Task: estimate the r²SCAN+rVV10 result for hexagonal BaSnSb (P-6m2).
Answer: mean Bader effective charge Q_B of Ba 1.29 e, mean Bader effective charge Q_B of Sn -0.41 e and mean Bader effective charge Q_B of Sb -0.88 e

Q: What does r²SCAN+U shifted to the HSE06 gap give for tetragonal ZnMnRuO6 (P4_2nm)?
A: The zero-frequency electronic refractive index is 3.60, the electronic part of the relative permittivity (ε_el) is 12.9, the refractive index at a wavelength of 589 nm is 3.90, the optical birefringence (λ → ∞) is 0.086, the refractive-index anisotropy at 589 nm is 0.463 and the direct optical absorption onset E_onset at 1 μm⁻¹ is 1.23 eV.

Q: What does DFT-r2SCAN give for orthorhombic MoCo2Zn2 (Cmmm) (remark: elastically unstable)?
A: The elastic constant C11 is 231 GPa, the elastic constant C12 is 112 GPa, the elastic constant C13 is 54.8 GPa, the elastic constant C22 is 186 GPa, the elastic constant C23 is 87.6 GPa and the elastic constant C33 is 199 GPa.

Q: What does DFT-r2SCAN give for monoclinic SrTeO4 (C2/c)?
A: The DOS effective mass m_d* of the conduction band is 0.47 m_e, the electron effective density of states (Nc) at room temperature is 8.2e+18 per cm³, the spacing of the two lowest CBs is 1.37 eV, the hole effective mass is 3.3 m_e, the density-of-states mass m_d* for holes is 8.8 m_e and the effective DOS N_v (T = 300 K) is 6.5e+20 per cm³.

Task: estimate the DFT-r2SCAN result for tetragonal Zr4Si3Sb5 (P-4m2).
Answer: Sb 5p orbital occupancy per atom 3.4 and normalized first moment of the occupied Sb 5p projected density of states about E_F -2.95 eV

Q: What does DFT-r2SCAN give for hexagonal Hf6ZnAs2 (P-62m)?
A: The real part of the dielectric function at 633 nm is 1.8 and the imaginary part of the dielectric function at 633 nm is 27.

Q: What does DFT-r2SCAN give for monoclinic BaHfH6 (P2/c)?
A: The atomic volume is 11.3 Å³/atom.

Q: What does DFT-r2SCAN give for orthorhombic Mg11Pd4In9 (Cmmm)?
A: The ρλ along the worst axis is 21.6 ×10⁻¹⁶ Ω m².

Q: What does DFT-r2SCAN give for orthorhombic ordered Sr0.5Ca0.5AuIn2 (Amm2)?
A: The mean Bader effective charge Q_B of Sr is 1.36 e, the mean Bader effective charge Q_B of Ca is 1.40 e, the mean Bader effective charge Q_B of Au is -1.33 e and the mean Bader effective charge Q_B of In is -0.02 e.

Q: What does r²SCAN+rVV10 give for orthorhombic Y4SiBr6 (Pbam)?
A: The mean Bader effective charge Q_B of Y is 1.77 e, the mean Bader effective charge Q_B of Si is -2.41 e and the mean Bader effective charge Q_B of Br is -0.78 e.

Task: estimate the DFT-r2SCAN result for Y2Zr3Ni2 (C2/m).
Answer: atomic volume 21.8 Å³/atom

Task: estimate the DFT-r2SCAN result for VCo2Pd (R-3m).
Answer: Co local moment 1.49 Bohr magnetons and Pd local moment 0.07 Bohr magnetons